Calculated properties

Formula  Symmetry  Functional  Conduction-band effective mass [mₑ]
RbVN2 (rubidium vanadium nitride)  Fd-3m  GGA-PBEsol  0.20